crystal	space group	functional	result
Be1 Li1 N1	P2₁/c	DFT-r2SCAN	density 2.10 g cm⁻³; formation energy with respect to competing phases 46 meV per atom; atomization energy per atom 4.34 eV atom⁻¹
HfO2: polar orthorhombic HfO2 with 2 Si and 2 H added, and 2 Hf removed, structure a02903	-	PBEsol	energy change from the start -2.27 eV